Task: estimate the B2GP-PLYP-D3(BJ)//ωB97X-D3(BJ) result for the gas-phase dissociative ionization e⁻ + Mg(OH)(acac) → Mg(acac) + OH⁺ + 2 e⁻ (acac: acetylacetonato) (remark: not checked against measurements).
Answer: thermodynamic energy threshold E_thr at 0 K 17.81 eV

Task: estimate the B2GP-PLYP-D3(BJ)//ωB97X-D3(BJ) result for the gas-phase dissociative electron attachment e⁻ + PdCpH → PdH⁻ + Cp (remark: not checked against measurements).
Answer: thermodynamic energy threshold E_thr at 0 K 0.98 eV

Q: What does CCSD(T)//ωB97X-D3(BJ) give for the gas-phase dissociative ionization e⁻ + InF3(NCMe) → InF2(NCMe)⁺ + F + 2 e⁻ (NCMe: acetonitrile) (remark: not checked against measurements)?
A: The thermodynamic energy threshold E_thr at 0 K is 12.02 eV.

Q: What does r2SCAN-D4//ωB97X-D3(BJ) give for the electron-induced heterolysis Co(CF3)(CO)4 → Co(CO)4⁺ + CF3⁻ in the gas phase (remark: not checked against measurements; a ground state's spin is unsure)?
A: The thermodynamic energy threshold E_thr at 0 K is 8.69 eV.

Q: What does B2GP-PLYP-D3(BJ)//ωB97X-D3(BJ) give for the electron-induced heterolysis W(PF3)4 → W(PF3)3⁺ + PF3⁻ in the gas phase (remark: not checked against measurements)?
A: The thermodynamic energy threshold E_thr at 0 K is 10.60 eV.

Task: estimate the PBE0-D3(BJ)//ωB97X-D3(BJ) result for the gas-phase dissociative electron attachment e⁻ + ScCl2(NMe2) → ScCl2⁻ + NMe2 (remark: not checked against measurements).
Answer: thermodynamic energy threshold E_thr at 0 K 2.38 eV

Q: What does r2SCAN-D4//ωB97X-D3(BJ) give for the gas-phase dissociative ionization e⁻ + MgCp(NEt2) → MgCp⁺ + NEt2 + 2 e⁻ (remark: not checked against measurements)?
A: The thermodynamic energy threshold E_thr at 0 K is 9.39 eV.

Task: estimate the CCSD(T)//ωB97X-D3(BJ) result for the gas-phase dissociative ionization e⁻ + SiCpMe3 → SiMe3 + Cp⁺ + 2 e⁻ (remark: not checked against measurements).
Answer: thermodynamic energy threshold E_thr at 0 K 11.69 eV

Task: estimate the B2GP-PLYP-D3(BJ)//ωB97X-D3(BJ) result for the gas-phase dissociative electron attachment e⁻ + GaCl2(hfac) → GaCl(hfac)⁻ + Cl (hfac: hexafluoroacetylacetonato) (remark: not checked against measurements).
Answer: thermodynamic energy threshold E_thr at 0 K 1.26 eV

Q: What does PBE0-D3(BJ)//ωB97X-D3(BJ) give for the gas-phase dissociative electron attachment e⁻ + ZrH(iPr)3 → ZrH(iPr)2⁻ (rearranged) + iPr (remark: not checked against measurements; a ground state's spin is unsure)?
A: The thermodynamic energy threshold E_thr at 0 K is 2.40 eV.

Q: What does CCSD(T)//ωB97X-D3(BJ) give for the gas-phase dissociative ionization e⁻ + Si(NMe2)2 → Si(NMe2) + NMe2⁺ (rearranged) + 2 e⁻ (remark: not checked against measurements)?
A: The thermodynamic energy threshold E_thr at 0 K is 9.32 eV.

Task: estimate the B2GP-PLYP-D3(BJ)//ωB97X-D3(BJ) result for the gas-phase dissociative ionization e⁻ + Nb(O)H(OiPr)2 → Nb(O)H(OiPr) + OiPr⁺ (rearranged) + 2 e⁻ (remark: not checked against measurements).
Answer: thermodynamic energy threshold E_thr at 0 K 10.72 eV

Task: estimate the r2SCAN-D4//ωB97X-D3(BJ) result for the gas-phase ion-pair formation e⁻ + YCp2H → YCp2⁺ + H⁻ + e⁻ (remark: not checked against measurements).
Answer: thermodynamic energy threshold E_thr at 0 K 7.19 eV

Q: What does B2GP-PLYP-D3(BJ)//ωB97X-D3(BJ) give for the gas-phase dissociative ionization e⁻ + SePh2 → SePh + Ph⁺ + 2 e⁻ (remark: not checked against measurements)?
A: The thermodynamic energy threshold E_thr at 0 K is 11.34 eV.

Task: estimate the B2GP-PLYP-D3(BJ)//ωB97X-D3(BJ) result for the gas-phase dissociative electron attachment e⁻ + SiF3(iPr-amd) → SiF2(iPr-amd)⁻ (rearranged) + F (iPr-amd: N,N'-diisopropylacetamidinato) (remark: not checked against measurements).
Answer: thermodynamic energy threshold E_thr at 0 K 5.15 eV

Q: What does B2GP-PLYP-D3(BJ)//ωB97X-D3(BJ) give for the gas-phase ion-pair formation e⁻ + MgH(NEt2) → Mg(NEt2)⁺ (rearranged) + H⁻ + e⁻ (remark: not checked against measurements)?
A: The thermodynamic energy threshold E_thr at 0 K is 8.98 eV.

Task: estimate the B2GP-PLYP-D3(BJ)//ωB97X-D3(BJ) result for the gas-phase dissociative ionization e⁻ + Sn(MeCp)2 → Sn(MeCp) + MeCp⁺ + 2 e⁻ (remark: not checked against measurements; a ground state's spin is unsure).
Answer: thermodynamic energy threshold E_thr at 0 K 10.75 eV

Q: What does CCSD(T)//ωB97X-D3(BJ) give for MnH(CO)3⁻ formation through loss of neutral CO in DEA to gaseous MnH(CO)4 (remark: not checked against measurements; some of this molecule's thresholds have a large triples correction)?
A: The thermodynamic energy threshold E_thr at 0 K is 0.16 eV.

Q: What does r2SCAN-D4//ωB97X-D3(BJ) give for the gas-phase dissociative ionization e⁻ + SbH(iPr)2 → SbH(iPr)⁺ (rearranged) + iPr + 2 e⁻ (remark: not checked against measurements)?
A: The thermodynamic energy threshold E_thr at 0 K is 9.56 eV.

Task: estimate the ωB97M-V//ωB97X-D3(BJ) result for the CF3⁻ + NbCl4 fragmentation channel in DEA to gaseous Nb(CF3)Cl4 (remark: not checked against measurements).
Answer: thermodynamic energy threshold E_thr at 0 K -0.43 eV

Q: What does PBE0-D3(BJ)//ωB97X-D3(BJ) give for the gas-phase dissociative ionization e⁻ + Ta(NMe2) → Ta + NMe2⁺ (rearranged) + 2 e⁻ (remark: not checked against measurements; an atom's spin-orbit lowering may be too small)?
A: The thermodynamic energy threshold E_thr at 0 K is 9.46 eV.

Task: estimate the B2GP-PLYP-D3(BJ)//ωB97X-D3(BJ) result for the gas-phase dissociative electron attachment e⁻ + TeCl(NHtBu) → Te(NHtBu)⁻ + Cl (remark: not checked against measurements).
Answer: thermodynamic energy threshold E_thr at 0 K 1.19 eV

Task: estimate the B2GP-PLYP-D3(BJ)//ωB97X-D3(BJ) result for the gas-phase dissociative electron attachment e⁻ + TaCl4(Me-amd) → TaCl3(Me-amd) + Cl⁻ (Me-amd: N,N'-dimethylacetamidinato) (remark: not checked against measurements).
Answer: thermodynamic energy threshold E_thr at 0 K 0.50 eV

Task: estimate the ωB97M-V//ωB97X-D3(BJ) result for the gas-phase dissociative ionization e⁻ + MgCp(tBu) → MgCp + tBu⁺ + 2 e⁻ (remark: not checked against measurements).
Answer: thermodynamic energy threshold E_thr at 0 K 8.80 eV

Task: estimate the PBE0-D3(BJ)//ωB97X-D3(BJ) result for the gas-phase dissociative electron attachment e⁻ + VCl3(NEt2) → VCl2(NEt2)⁻ + Cl (remark: not checked against measurements).
Answer: thermodynamic energy threshold E_thr at 0 K 1.56 eV

Q: What does B2GP-PLYP-D3(BJ)//ωB97X-D3(BJ) give for the gas-phase dissociative electron attachment e⁻ + S(NMe2)2 → S(NMe2)⁻ + NMe2 (remark: not checked against measurements)?
A: The thermodynamic energy threshold E_thr at 0 K is 0.90 eV.

Q: What does ωB97M-V//ωB97X-D3(BJ) give for the gas-phase dissociative ionization e⁻ + AsMe2(SiMe3) → AsMe(SiMe3)⁺ (rearranged) + CH3 + 2 e⁻ (remark: not checked against measurements)?
A: The thermodynamic energy threshold E_thr at 0 K is 9.85 eV.

Task: estimate the B2GP-PLYP-D3(BJ)//ωB97X-D3(BJ) result for the isolated-molecule reaction WCl5(thf) + e⁻ → [WCl4(thf)]⁺ + Cl + 2 e⁻ (thf: tetrahydrofuran) (remark: not checked against measurements).
Answer: thermodynamic energy threshold E_thr at 0 K 10.02 eV

Task: estimate the B2GP-PLYP-D3(BJ)//ωB97X-D3(BJ) result for the gas-phase dissociative electron attachment e⁻ + SnMe3(NiPr2) → SnMe2(NiPr2) + CH3⁻ (remark: not checked against measurements).
Answer: thermodynamic energy threshold E_thr at 0 K 2.80 eV

Task: estimate the CCSD(T)//ωB97X-D3(BJ) result for gas-phase electron-impact dissociative ionization of SiCl2·THF to neutral SiCl2 + THF⁺, with 2 electrons outgoing (thf: tetrahydrofuran) (remark: not checked against measurements).
Answer: thermodynamic energy threshold E_thr at 0 K 10.22 eV

Task: estimate the CCSD(T)//ωB97X-D3(BJ) result for the gas-phase dissociative electron attachment e⁻ + LaCl2(OtBu) → LaCl(OtBu) + Cl⁻ (remark: not checked against measurements).
Answer: thermodynamic energy threshold E_thr at 0 K 1.73 eV

Q: What does PBE0-D3(BJ)//ωB97X-D3(BJ) give for the gas-phase dissociative electron attachment e⁻ + P(SMe)3 → P(SMe)2 + SMe⁻ (remark: not checked against measurements)?
A: The thermodynamic energy threshold E_thr at 0 K is 0.89 eV.